formula & case & method & remark & ΔH_rxn at 298 K [kJ/mol] \\
\hline
gas-phase formation of Al(SiCl3)F2 and SiCl3F from AlF3 and Si2Cl6 by silylation & - & PW6B95-D3(BJ)//ωB97X-D3(BJ) & not checked against measurements & 27.3 \\
the gas-phase silylation Rh(acac)(cod) + SiHCl3 → Rh(SiCl3)(cod) + Hacac & Hacac: acetylacetone (enol), acac: acetylacetonate, cod: 1,5-cyclooctadiene & PW6B95-D3(BJ)//ωB97X-D3(BJ) & not checked against measurements; an atom bridges the metal and another atom in the product & 72.1 \\
gas-phase reaction between Nb(CH3)3Cl2 and CH3 yielding Nb(CH3)3Cl and CH3Cl by abstraction & - & PW6B95-D3(BJ)//ωB97X-D3(BJ) & the same calculation in ωB97M-V missed its lab check on transition metals' reaction enthalpies & 20.3 \\
gas-phase insertion pathway from SiHCl3 + SiHCl to SiH2ClSiCl3 & - & PBE0-D3(BJ)//ωB97X-D3(BJ) & - & -202.2 \\
gas-phase reaction Sn(N(CH3)2)4 + N2H4 → Sn(N(CH3)2)3(NH2NH) + HN(CH3)2 & - & PBE0-D3(BJ)//ωB97X-D3(BJ) & - & 3.2 \\
gas-phase insertion pathway from HfCl4 + SiHCl to Hf(SiHCl2)Cl3 & - & r²SCAN-D4//ωB97X-D3(BJ) & the same calculation in ωB97M-V missed its lab check on transition metals' reaction enthalpies; the bond is only partly broken in the product & -101.0 \\
gas-phase reaction CoCp(CO)2 + SiH(OSiH3)3 → CoH(CO)2 + Si(OSiH3)3(cyclo[CHCHCHCHCH]) & second reactant: a molecular model of a hydride; surface modeled: silica & PW6B95-D3(BJ)//ωB97X-D3(BJ) & not checked against measurements & 180.8 \\
gas-phase reaction of AlH(CH3)2 with CH3C(O)OH to form Al(CH3C(O)O)(CH3)2 by proton transfer and H2 elimination & - & PW6B95-D3(BJ)//ωB97X-D3(BJ) & - & -210.2 \\
gas-phase reaction MoO2(NH2)Cl + NH3 → MoO2(NH2)2 + HCl & - & r²SCAN-D4//ωB97X-D3(BJ) & the same calculation in ωB97M-V missed its lab check on transition metals' reaction enthalpies & 64.4 \\
abstraction Al(CH3CH(CH3)O)(CH3)2 + Cl → Al(CH3CH(CH2)O)(CH3)2 + HCl in the gas phase & - & PW6B95-D3(BJ)//ωB97X-D3(BJ) & - & -3.4 \\
gas-phase reaction TaH2F3 + H2 → TaH3F2 + HF & - & PBE0-D3(BJ)//ωB97X-D3(BJ) & the same calculation in ωB97M-V missed its lab check on transition metals' reaction enthalpies & 149.9 \\
gas-phase reaction MoO2I2 + H2O2 → MoO2(OOH)I + HI & - & PW6B95-D3(BJ)//ωB97X-D3(BJ) & the same calculation in ωB97M-V missed its lab check on transition metals' reaction enthalpies & 21.8 \\